First-principles data

crystal; symmetry; theory; result
Sc8AgGa2; #12; r2SCAN; "log moment slope with log volume 2.17; hydrostatic bulk modulus 64.9 GPa"
Zr3Pt5; #123; r2SCAN; "mean Bader charge (Zr) 1.86 e; mean Bader charge (Pt) -1.12 e"
Y6Rh2C; #14; r2SCAN; elastic constant (C46) 0.1 GPa
RbTl2UCl6; #146; r2SCAN+U; "mean Bader basin volume (Rb) 28.4 Å³; mean Bader basin volume (Tl) 34.2 Å³; mean Bader basin volume (U) 22.2 Å³; mean Bader basin volume (Cl) 36.5 Å³"